DFT (PBEsol) gives Ag$_2$ZnSiSO$_3$ (Pc) (remark: doubtful: the cell and its end members may not have kept one structure) an energy relative to the composition-weighted average of Ag$_2$ZnSiO$_4$ and Ag$_2$ZnSiS$_4$ in their Pc forms of -2.562 meV atom⁻¹.